First-principles data

crystal & case & method & remark & result \\
\hline
h-BN-like ZnO with 25% Be substitution on the cation sublattice, layers constrained to be planar & epitaxial constraint: wurtzite-phase (0001), biaxial strain -3%, single quasirandom configuration, Zn₃₆Be₁₂O₄₈ & GGA-PBEsol & not checked against measurements & cell parameter a 2.999 Å; unit-cell edge c 5.748 Å \\
Ge-doped rock-salt MgO (1 Ge replacing Mg, 1 Mg vacancy, 16 formula units) & lowest-energy configuration found, zero stress, space group I4/mmm, pseudocubic axes with a ≤ b ≤ c & DFT-LDA & not checked against measurements & lattice parameter along the a axis 4.156 Å; b lattice parameter 4.156 Å; cell parameter along the c axis 4.164 Å; unit-cell volume per formula unit (V/Z) 17.98 Å³ \\